Simulation summary

[r²SCAN] Hf2GeTe2 (R-3m, #166): crystal density = 8.57 g/cm³, formation energy with respect to competing phases = 10 meV per atom, cohesive energy of the solid = 5.10 eV atom⁻¹, DOS at the Fermi level = 0.25 per eV per atom